Computed values

| Compound | Space group | Case | Method | Remark | Result |
|---|---|---|---|---|---|
| tetragonal Al2PtIr | P4/mmm | under biaxial strain of +3% in the (001) plane | revTPSS | doubtful | avg. Fermi velocity v_F 7.139 10⁵ m/s |
| SiCO4 | P21 | +2.4% biaxial strain in the (010) plane | DFT-PBEsol | - | mean atomic volume 11.1 Å^3/atom |